First-principles data

Within TASK, Sn2Pb3SeTe4 [R3m] is found to have a conduction-band effective mass of 0.23 m0.